Calculated properties

At the PET-OMat-S+D3(BJ) (machine-learned potential) level, PdO2 (P63mc) shows a G_VRH of 41.11 GPa, a Young's modulus (Voigt–Reuss–Hill average) of 103.7 GPa, an elastic modulus C11 of 286.8 GPa, an elastic modulus C12 of 82.12 GPa, an elastic modulus C13 of 26.32 GPa and an elastic modulus C33 of 48.05 GPa.
According to LDA, FH₂MgRb (No. 123) (+2.25% uniaxial strain parallel to [110]) has a cell volume per atom of 12.9 Å³ per atom.